Calculated properties

At the r2SCAN-D4//ωB97X-D3(BJ) level, the gas-phase dissociative electron attachment e⁻ + Hf(SiCl3)(NMe2)3 → Hf(NMe2)3 + SiCl3⁻ (remark: not checked against measurements) shows a 0 K thermochemical threshold energy of 0.65 eV.
At the r2SCAN-D4//ωB97X-D3(BJ) level, the gas-phase dissociative ionization e⁻ + SbCl2(OSiMe3) → SbCl2 + OSiMe3⁺ (rearranged) + 2 e⁻ (remark: not checked against measurements) shows a 0 K thermochemical threshold energy of 9.82 eV.
At the r2SCAN-D4//ωB97X-D3(BJ) level, the gas-phase dissociative electron attachment e⁻ + InMe2(iPr-amd) → InMe(iPr-amd)⁻ + CH3 (iPr-amd: N,N'-diisopropylacetamidinato) (remark: not checked against measurements) shows a 0 K thermochemical threshold energy of 1.30 eV.
According to PBE0-D3(BJ)//ωB97X-D3(BJ), the gas-phase dissociative electron attachment e⁻ + TaCl4(hfac) → TaCl3(hfac) + Cl⁻ (hfac: hexafluoroacetylacetonato) (remark: not checked against measurements) has a 0 K thermochemical threshold energy of -0.34 eV.
At the r2SCAN-D4//ωB97X-D3(BJ) level, the gas-phase dissociative electron attachment e⁻ + ScCl3(PMe3) → ScCl2(PMe3) + Cl⁻ (remark: not checked against measurements) shows a 0 K thermochemical threshold energy of 1.92 eV.
According to CCSD(T)//ωB97X-D3(BJ), the gas-phase ion-pair formation e⁻ + SiH3(NMe2) → SiH3⁻ + NMe2⁺ (rearranged) + e⁻ (remark: not checked against measurements) has a 0 K thermochemical threshold energy of 8.19 eV.
At the ωB97M-V//ωB97X-D3(BJ) level, the gas-phase dissociative electron attachment e⁻ + Nb(iPr)Cl4 → Nb(iPr)Cl3⁻ + Cl (remark: not checked against measurements) shows a 0 K thermochemical threshold energy of 0.93 eV.
At the r2SCAN-D4//ωB97X-D3(BJ) level, the gas-phase dissociative electron attachment e⁻ + MgCp(vinyl) → MgCp⁻ + C2H3 (remark: not checked against measurements) shows a 0 K thermochemical threshold energy of 2.06 eV.
At the PBE0-D3(BJ)//ωB97X-D3(BJ) level, the gas-phase dissociative ionization e⁻ + NiMe2(cod) → NiMe2⁺ + cod + 2 e⁻ (cod: 1,5-cyclooctadiene) (remark: not checked against measurements) shows a 0 K thermochemical threshold energy of 9.04 eV.
According to CCSD(T)//ωB97X-D3(BJ), the ionizing electron–WCl5(NH2) collision producing WCl5 + NH2⁺ + 2e in the gas phase (remark: not checked against measurements; some of this molecule's thresholds have a large triples correction) has a 0 K thermochemical threshold energy of 13.48 eV.
At the CCSD(T)//ωB97X-D3(BJ) level, the ZrF3(NH3) + F⁺ + 2e⁻ channel in the electron ionization of gas-phase ZrF4(NH3) (remark: not checked against measurements) shows a 0 K thermochemical threshold energy of 24.17 eV.
According to CCSD(T)//ωB97X-D3(BJ), the gas-phase ion-pair formation e⁻ + BCl2(Me-amd) → BCl(Me-amd)⁺ + Cl⁻ + e⁻ (Me-amd: N,N'-dimethylacetamidinato) (remark: not checked against measurements) has a 0 K thermochemical threshold energy of 6.38 eV.